Calculated properties

- actinium nickel iron oxide (Ac2NiFeO6) (I4/m): r2SCAN+U mass per unit volume 8.97 g/cc, energy relative to competing phases 5 meV/atom, electronic density of states at the Fermi level N(EF) 0.11 per eV per atom
- cesium scandium hafnium oxide (CsScHfO4) (P-1): r²SCAN volume per atom 17.9 Å³/atom
- potassium sodium indium phosphide (K2NaInP2) (Ibam): PBE mass per unit volume 2.74 g/cc, energy relative to competing phases -43 meV/atom, E_coh 2.46 eV atom⁻¹; vs experiment: K2NaInP2 (phase not stated): density = 2.813 g/cm³ (orthorhombic, X-ray density)
- K3Nb3O6(BO3)2 (P31m): r²SCAN mass per unit volume 3.82 g/cc, energy relative to competing phases -12 meV/atom, E_coh 6.16 eV atom⁻¹
- chromium niobium oxide (Cr3NbO8) (P21/c): r2SCAN+U calculated electronic band gap 0.00 eV
- IrPSe (P21/c), spin polarization neglected: r²SCAN volume per atom 16.5 Å³/atom
- zirconium nitride fluoride (R-3m): r²SCAN mass per unit volume 5.84 g/cc, energy relative to competing phases 40 meV/atom, E_coh 6.58 eV atom⁻¹
- NiSnO2(OH)2 (Pc): r2SCAN+rVV10 largest local moment 1.65 μB, saturation magnetic polarisation Js 0.00 T, energy of the lowest non-ferromagnetic order relative to the ferromagnetic state -5 meV per magnetic atom
- calcium iron phosphide (CaFe2P2) (I4/mmm): r²SCAN total magnetic moment per atom 0.00 Bohr magnetons per atom
- lithium magnesium phosphide (LiMgP) (P-43m): LAK mass per unit volume 1.89 g/cc
- Hg2BrCl (I4mm), gap: HSE06, wavelength: 589, thickness: 500: r2SCAN+rVV10 with independent particles and HSE06's gap, at long wavelengths long-wavelength refractive index (IPA) 2.31, long-wavelength birefringence in the independent-particle approximation 0.578
- lanthanum lead carbide (La6Pb2C) (Fm-3m): r2SCAN+rVV10 calculated electronic band gap 0.00 eV